Calculated properties

Task: estimate the B3LYP-D4/C-PCM result for the first transition state in the aqueous cleavage of the Ge-O bond of Ge(GeH3)3-OGeH3 (a cluster model of germanium's native oxide) by H3PO4 (3 further explicit waters, etchant at 1 mol/L, associative path; at this point: Ge-O forms).
Answer: length of the Ge–O bond to the leaving group 1.968 Å, abs(ν_imag) 31 cm-1, bond-forming Ge–O distance 3.233 Å and entering group–reaction centre–leaving group angle 153 degrees

Task: estimate the B3LYP-D4/C-PCM result for the intermediate (INT) along the aqueous-phase pathway for Ge–O bond breaking by F⁻ in the Ge(OH)3-OGe(OH)3 cluster model of GeO2 (2 further explicit waters, etchant at 1 mol/L, associative path; at this point: adduct).
Answer: length of the Ge–O bond to the leaving group 1.887 Å, interatomic distance between Ge and F in the new bond 1.872 Å and angle between the newly formed bond and the leaving-group bond 179 degrees